Simulation summary

Formula, Symmetry, System, Theory, Remark, Result
AlGaN3Sc, #156, "substitutional Cd impurity at the Ga site (site 2 of 2), 1-in-6 replacement", PBE, -, cell parameter a 3.305 Å; unit cell dimension c 15.96 Å; mean dopant–neighbour distance over the 4 closest atoms 2.240 Å; volumetric strain based on volume per atom 2.003 %
Hf4N5Zr, #12, "substitutional H impurity at the N site (site 3 of 3), 1-in-15 replacement", r2SCAN, -, electronic density of states near the Fermi level (within about 0.4 eV) 0.287 states/eV per atom
NbO8TaY2, #5, "substitutional Sc impurity at the Y site (site 1 of 2), 1-in-4 replacement", HSE06, -, calculated width of the largest electronic gap close to EF 5.093 eV; calculated ε(lowest unoccupied) − ε(highest occupied) 5.093 eV
S2Sn, #227, -, PET-OMat-S (machine-learned potential), -, atomic volume 24.2 Å³/atom
WTaTe4, P-6m2, "neutral O interstitial, 24-atom cell", rev-vdW-DF2, -, largest displacement of a host atom 0.168 Å
Ge5Si, #44, "(100) facet, 8.0 Å film with H-terminated surfaces", PBEsol, -, ionization potential 4.46 eV
PbSi2Sn, #156, -, PET-OMAD-S (machine-learned potential), -, atomic volume 28.1 Å³/atom
HfSiC2, R3m, "(11-20) surface, 4.9 Å film", LDA, doubtful: it includes the strain energy of another functional's geometry, specific surface energy 2.24 J/m2